4H-SiC, As<sub>Si</sub>-Si<sub>C</sub> pair, 4H polytype, charge 0, spin 1/2, on the hexagonal site of C and the quasi-cubic site of Si, about Cs symmetry, nucleus: C with 3 Si at 1.87 to 1.88 Å and 1 As at 1.97 Å, 1.97 Å from the atom with the most spin, mean of 2 alike by HSE06 (remark: this charge is never the stable one) => A<sub>iso</sub>(¹³C) 75.0 MHz, dipolar part of the ¹³C hyperfine interaction, (A∥ − A<sub>iso</sub>)/2 9.61 MHz, ∫(ρ↑ − ρ↓) dV over the atom's Voronoi cell 0.115 electrons, PAW-sphere s spin population of the atom 0.011 electrons, atomic p spin population ρ<sub>p</sub> (PAW sphere) 0.053 electrons
cubic diamond (C), Al<sub>C</sub>-O<sub>C</sub> pair, charge 0, spin 1/2, about Cs symmetry, nucleus: C with 4 C at 1.53 to 1.54 Å, 3.7 Å from the atom with the most spin, mean of 2 alike by HSE06 => A<sub>iso</sub>(¹³C) 11.4 MHz, dipolar part of the ¹³C hyperfine interaction, (A∥ − A<sub>iso</sub>)/2 1.49 MHz, ∫(ρ↑ − ρ↓) dV over the atom's Voronoi cell 0.011 electrons, PAW-sphere s spin population of the atom 0.002 electrons, atomic p spin population ρ<sub>p</sub> (PAW sphere) 0.006 electrons